Simulation summary

compound & space group & case & theory & remark & maximum zone-center phonon frequency (no LO-TO splitting) [1/cm] \\
\hline
Zr$_{3}$CN & R3c & - & PET-OMat-S (machine-learned potential) & without LO-TO splitting & 554 \\
CdZnSSe & P3m1 & -1% biaxial strain in the (0001) plane & PET-OMat-S (machine-learned potential) & without LO-TO splitting & 262 \\
Pb$_{7}$Se$_{6}$Te & C2/m & - & PET-OMat-S (machine-learned potential) & without LO-TO splitting & 135 \\
NiAl$_{2}$ & P-3m1 & +1.5% biaxial strain in the (0001) plane, other dimensions held & GGA-PBEsol & without LO-TO splitting & 348 \\
AlB$_{3}$N$_{3}$P & Pmm2 & - & MACE-MPA-0+D3(BJ) (machine-learned potential) & without LO-TO splitting & 1113 \\
ordered InTe$_{0.5}$Se$_{0.5}$ & - & 2D sheet, -1% uniaxial strain in its plane, at right angles to a shortest lattice vector & SevenNet-l3i5 (machine-learned potential) & without LO-TO splitting & 194 \\
NaP & P4/mmm & - & GGA-PBE & without LO-TO splitting & 272 \\
La$_{2}$AgCuSb$_{4}$ & P-4m2 & - & MACE-MPA-0 (machine-learned potential) & without LO-TO splitting & 144 \\